Calculated properties

NaHI2 [Pnma]
functional: r²SCAN+rVV10
nearest neighbours (H–I): 1.85 Å
nearest neighbours (Na–I): 3.15 Å

L21 Cu2HfAl
functional: DFT (r2SCAN)
nearest neighbours (Cu–Al): 2.67 Å
nearest neighbours (Cu–Hf): 2.67 Å

V3Ni12Al [P4/mmm]
functional: DFT (r2SCAN)
nearest neighbours (V–Ni): 2.44 Å
nearest neighbours (Ni–Ni): 2.47 Å
nearest neighbours (Ni–Al): 2.49 Å

Ni2AuTe3 [P-3m1]
functional: DFT (r2SCAN)
nearest neighbours (Ni–Te): 2.48 Å
nearest neighbours (Ni–Au): 2.72 Å

CaIrIn3Ga [Pmma]
functional: DFT (r2SCAN)
nearest neighbours (Ir–In): 2.58 Å
nearest neighbours (Ir–Ga): 2.69 Å
nearest neighbours (Ca–Ir): 3.17 Å

Nb2RuGa3 [P63/mmc]
functional: DFT (r2SCAN)
nearest neighbours (Ga–Ga): 2.50 Å
nearest neighbours (Ru–Ga): 2.52 Å
nearest neighbours (Nb–Nb): 2.89 Å

La3Pd3Au2 [P-62m]
functional: DFT (r2SCAN)
nearest neighbours (Pd–Pd): 2.87 Å
nearest neighbours (Pd–Au): 2.90 Å
nearest neighbours (La–Pd): 2.99 Å

TaNbPd [P4/nmm]
functional: DFT (r2SCAN)
nearest neighbours (Ta–Pd): 2.71 Å
nearest neighbours (Nb–Nb): 2.81 Å

ZnGaAl2 [P63/mmc]
functional: DFT (r2SCAN)
nearest neighbours (Zn–Al): 2.74 Å
nearest neighbours (Ga–Al): 2.81 Å

Mg3ZnIn3 [Cmmm]
functional: DFT (r2SCAN)
nearest neighbours (Mg–Zn): 2.85 Å
nearest neighbours (Zn–In): 2.90 Å
nearest neighbours (Mg–In): 2.98 Å

TaMo7 [Cmmm]
functional: DFT (r2SCAN)
nearest neighbours (Mo–Mo): 2.73 Å
nearest neighbours (Ta–Mo): 2.74 Å

SrAgAlGe2 [I-4m2]
functional: DFT (r2SCAN)
nearest neighbours (Ge–Ge): 2.57 Å
nearest neighbours (Ag–Ge): 2.65 Å
nearest neighbours (Al–Ge): 2.65 Å
nearest neighbours (Sr–Ge): 3.36 Å

Ta2MoB2 [P4/mbm]
functional: DFT (r2SCAN)
nearest neighbours (B–B): 1.88 Å
nearest neighbours (Ta–B): 2.43 Å
nearest neighbours (Mo–B): 2.47 Å

SrEuZrTiO6 [F-43m]
functional: DFT (r2SCAN)
nearest neighbours (Ti–O): 1.95 Å
nearest neighbours (Zr–O): 2.07 Å
nearest neighbours (Eu–O): 2.84 Å
nearest neighbours (Sr–O): 2.84 Å

C8H10Cl2O2Ru [P-1]
functional: r²SCAN+rVV10
nearest neighbours (H–O): 0.98 Å
nearest neighbours (H–C): 1.08 Å
nearest neighbours (C–O): 1.33 Å
nearest neighbours (Ru–C): 2.14 Å
nearest neighbours (H–Cl): 2.20 Å
nearest neighbours (Ru–Cl): 2.42 Å

La6AgSn [I4/mmm]
functional: DFT (r2SCAN)
nearest neighbours (La–Ag): 3.35 Å
nearest neighbours (La–Sn): 3.35 Å
nearest neighbours (La–La): 3.40 Å

Cs2PdBr2F4 [I4/mmm]
functional: r²SCAN+rVV10
nearest neighbours (Pd–F): 1.94 Å
nearest neighbours (Pd–Br): 2.47 Å
nearest neighbours (Cs–F): 3.28 Å

LiScPtAl [F-43m]
functional: DFT (r2SCAN)
nearest neighbours (Li–Al): 2.74 Å
nearest neighbours (Li–Sc): 2.74 Å
nearest neighbours (Sc–Pt): 2.74 Å

Ni5Zn2Ga [I4/mmm]
functional: DFT (r2SCAN)
nearest neighbours (Ni–Ga): 2.46 Å
nearest neighbours (Ni–Ni): 2.46 Å
nearest neighbours (Ni–Zn): 2.47 Å

Y2MgPdO6 [P21/c]
functional: DFT (r2SCAN)
nearest neighbours (Pd–O): 2.00 Å
nearest neighbours (Mg–O): 2.04 Å
nearest neighbours (Y–O): 2.24 Å

C5H5N5O [P21/c]
functional: r²SCAN+rVV10
nearest neighbours (H–N): 1.02 Å
nearest neighbours (C–H): 1.08 Å
nearest neighbours (C–O): 1.25 Å
nearest neighbours (C–N): 1.32 Å

Sc2CoPt3Si4 [P-4m2]
functional: DFT (r2SCAN)
nearest neighbours (Pt–Si): 2.36 Å
nearest neighbours (Co–Si): 2.38 Å
nearest neighbours (Sc–Si): 2.91 Å

Zn4Ga3 [Immm]
functional: DFT (r2SCAN)
nearest neighbours (Zn–Ga): 2.76 Å
nearest neighbours (Zn–Zn): 2.77 Å
nearest neighbours (Ga–Ga): 2.78 Å

C14H16N2O5S [P-1]
functional: r²SCAN+rVV10
nearest neighbours (H–O): 1.01 Å
nearest neighbours (C–H): 1.08 Å
nearest neighbours (C–O): 1.24 Å
nearest neighbours (C–N): 1.33 Å
nearest neighbours (C–C): 1.38 Å
nearest neighbours (C–S): 1.75 Å

HoPaN2Se [I4mm]
functional: DFT (r2SCAN)
nearest neighbours (Pa–N): 2.17 Å
nearest neighbours (Ho–N): 2.27 Å
nearest neighbours (Ho–Se): 3.34 Å

Ag5Au [Amm2]
functional: DFT (r2SCAN)
nearest neighbours (Ag–Ag): 2.89 Å
nearest neighbours (Au–Au): 2.90 Å

Ta4Nb3Sn [P4/mmm]
functional: DFT (r2SCAN)
nearest neighbours (Ta–Nb): 2.83 Å
nearest neighbours (Ta–Sn): 2.94 Å

Sc8SnSb5 [I-4]
functional: DFT (r2SCAN)
nearest neighbours (Sc–Sn): 2.94 Å
nearest neighbours (Sc–Sb): 2.95 Å

FrCeCl5 [Immm]
functional: r²SCAN+U
nearest neighbours (Ce–Cl): 2.57 Å
nearest neighbours (Fr–Cl): 3.84 Å

CrNi6Ir [I4/mmm]
functional: DFT (r2SCAN)
nearest neighbours (Ni–Ni): 2.46 Å
nearest neighbours (Cr–Ir): 2.53 Å

Tl3InNp2Se6 [C2/m]
functional: r²SCAN+rVV10
nearest neighbours (In–Se): 2.79 Å
nearest neighbours (Np–Se): 2.93 Å
nearest neighbours (Tl–Se): 3.28 Å

ScPdPtGa [F-43m]
functional: DFT (r2SCAN)
nearest neighbours (Pd–Ga): 2.75 Å
nearest neighbours (Sc–Pt): 2.75 Å